Computed values

When the (110) facet of In2AgCa3 (space group P4/mmm) (5.2 Å thin film) is calculated with vdW-DF3-opt2, the vacuum work function is 3.20 eV.

When the (110) surface of V2Sn (space group I4/mmm) (4.6 Å film) is calculated with PBEsol, the vacuum work function is 4.72 eV.

When the (11-20) facet of La5NS4 (space group R-3m) (7.9 Å thin film) is calculated with PBEsol, the vacuum work function is 2.17 eV.

We ran PBEsol on the (110) facet of Fe2NbTi3 (space group P4/mmm) (4.1 Å thin film) and found that its vacuum work function is 4.15 eV.

When the (10-11) facet of Ag2Ti (space group P6/mmm) (6.7 Å thin film) is calculated with OFR2, the vacuum work function is 4.36 eV.

When the (11-20) facet of AlAuTi (space group P63/mmc) (8.8 Å thin film) is calculated with r2SCAN+D3(BJ)+SOC, the vacuum work function is 4.67 eV.

We ran HSE06 on the (110) facet of Bi2In2CuAg (space group F222) (4.8 Å thin film) (remark: doubtful) and found that its vacuum work function is 4.04 eV.

When a (001) slab of Pt2Rh (thickness ≈ 12 Å, Ir substituted for the outermost Pt) is calculated with PBEsol, the vacuum work function is 5.53 eV.

When a sheet of Ni5SiSe2 (space group I4/mmm) (3 layers) is calculated with HSE06+D3(BJ), the vacuum work function is 4.90 eV.

We ran vdW-DF-cx on a (100) slab of Ni6Sc2Si (about 8 Å thick, orientation given in the ordered crystal's axes, with cobalt in place of the outermost nickel) and found that its vacuum work function is 3.72 eV.

When a (101) slab of AuTa (thickness ≈ 8 Å, indexed as {221} in the underlying cubic cell, Pd substituted for the outermost Au) is calculated with r2SCAN, the vacuum work function is 4.30 eV.

We ran r2SCAN on a (10-11) slab of Pt2B (thickness ≈ 10 Å, Pd substituted for the outermost Pt) and found that its vacuum work function is 5.00 eV.

We ran vdW-DF2 on the (001) facet of Al2CuAu6 (space group Fmmm) (12.4 Å thin film) and found that its vacuum work function is 4.73 eV.

When a (110) film of Co2GaAl (about 8 Å thick, with Mn for the outermost Al) is calculated with r2SCAN (remark: doubtful), the vacuum work function is 4.75 eV.

When the (100) facet of CuLa3 (space group Imm2) (9.0 Å thin film) is calculated with r2SCAN, the vacuum work function is 2.85 eV.

We ran HSE06 on the (11-20) facet of AgRh2Sr6 (space group P-31m) (7.4 Å thin film) and found that its vacuum work function is 2.55 eV.

When the (10-10) facet of Au5Ta (space group P-62m) (8.5 Å thin film) is calculated with r2SCAN+SOC, the vacuum work function is 5.25 eV.

We ran HSE12 on the (001) facet of AgCo4Se8 (space group F-43m) (14.9 Å thin film) and found that its vacuum work function is 5.95 eV.

When the (11-20) facet of Ni2PtCoSi5 (space group P3m1) (7.5 Å thin film) is calculated with LDA, the vacuum work function is 5.07 eV.

We ran PBEsol on the (0001) facet of CoIr (space group R-3m) (8.3 Å thin film) and found that its vacuum work function is 5.59 eV.

When the (10-10) facet of ruthenium monoboride (RuB) (space group P63/mmc) (7.4 Å thin film) is calculated with HSE12s, the vacuum work function is 5.03 eV.

When a (110) film of VFe2Pt3 (about 8 Å thick ({110} on the underlying tetragonal axes), with Co for the outermost Fe) is calculated with PBEsol (remark: doubtful), the vacuum work function is 4.92 eV.

When the (11-20) surface of Ta2Nb2CN (space group P3m1) (4.7 Å film) is calculated with HISS, the vacuum work function is 3.48 eV.

We ran PBEsol on the (10-10) facet of Al3Ni2IrY3 (space group P-62m) (12.1 Å thin film) and found that its vacuum work function is 3.18 eV.